Simulation summary

According to r2SCAN, Cd6STe5 (space group P-3m1) (remark: without LO-TO splitting) has a highest optical phonon frequency at Γ of 188 cm^-1.
According to PET-OMAD-S (machine-learned potential), PdKRbH2 (space group I4mm) (remark: without LO-TO splitting) has a highest optical phonon frequency at Γ of 1668 cm^-1.
According to HISS, NiHg (space group Pm-3m) (-1.5% isotropic strain within the (001) plane) (remark: without LO-TO splitting) has a highest optical phonon frequency at Γ of 190 cm^-1.
At the HSE06+D3(BJ) level, MoNbTa2S8 (space group Pmm2) (remark: without LO-TO splitting) shows a highest optical phonon frequency at Γ of 437 cm^-1.
According to PBEsol, Ga7N2P4As (space group R3m) (remark: without LO-TO splitting) has a highest optical phonon frequency at Γ of 586 cm^-1.
According to BEEF-vdW, MgZrZn (space group P4/nmm) (remark: without LO-TO splitting) has a highest optical phonon frequency at Γ of 234 cm^-1.
According to r2SCAN+D3(BJ), ZrTe2 (space group R-3m) (+1% isotropic strain within the (0001) plane) (remark: without LO-TO splitting) has a highest optical phonon frequency at Γ of 211 cm^-1.
According to PBEsol, VTaS5 (space group P-1) (remark: without LO-TO splitting) has a highest optical phonon frequency at Γ of 443 cm^-1.
According to PET-OMat-S (machine-learned potential), Ir5Cd (space group P4/mmm) (on the lattice of Pt5Cd) (remark: without LO-TO splitting) has a highest optical phonon frequency at Γ of 177 cm^-1.
According to PBEsol, Pt2PdFe (space group P4/mmm) (remark: without LO-TO splitting) has a highest optical phonon frequency at Γ of 221 cm^-1.
According to r2SCAN, Pt3Nb (space group Pm-3m) (-0.5% isotropic strain within the (001) plane) (remark: without LO-TO splitting) has a highest optical phonon frequency at Γ of 167 cm^-1.
At the PBEsol level, ScLa4 (space group I4/m) (remark: without LO-TO splitting) shows a highest optical phonon frequency at Γ of 141 cm^-1.